Computed values

A (1 1 0) slab of rocksalt strontium sulphide (Fm-3m) (d_slab = 10.6 Å) was studied in HISS (remark: doubtful: it includes the strain energy of another functional's geometry), where its surface energy σ equals 0.93 J m-2.

Within r2SCAN+D3(BJ)+SOC, the (11-20) surface of Mo2Ru4CuAl (R-3m) (10.6 Å film) (remark: doubtful: it includes the strain energy of another functional's geometry) is found to have a surface energy σ of 3.20 J m-2.

A (1 0 0) slab of YSc4N5 (C2/m) (d_slab = 4.6 Å) was studied in DFT (PBEsol), where its surface energy σ equals 3.35 J m-2.

Within HSE06 hybrid DFT, a (0 1 0) slab of Cd3O2S (Cc) (d_slab = 11.3 Å) is found to have a surface energy σ of 0.53 J m-2.